Simulation summary

formula	system	theory	Hf Bader charge (ground state) [e]	Bader charge of Hf with the core hole (hole charge included) [e]
hydroxyl-covered m-HfO2(-111) with terminal OH at 2.3/nm², bridging OH at 2.3/nm² and H2O at 2.3/nm²	surface Hf atom (bonded to 6 O, and to N of the adsorbate; 1.9 Å below the adsorbate-free surface's top heavy atom) beside intact adsorbed pyridine, surface coverage 0.76 nm⁻²	r2SCAN on r2SCAN+rVV10 geometries	2.66	2.80